Compound, Space group, Functional, Cm 5f orbital occupancy per atom, Centroid of the occupied Cm 5f PDOS (VBM set to zero) [eV], O 2p PDOS per atom integrated over occupied states, Centroid of the occupied O 2p PDOS (E_VBM = 0) [eV]
SrGa3CmO7, "Cmm2, orthorhombic", DFT (r2SCAN), 7.1, -0.71, 5.0, -2.21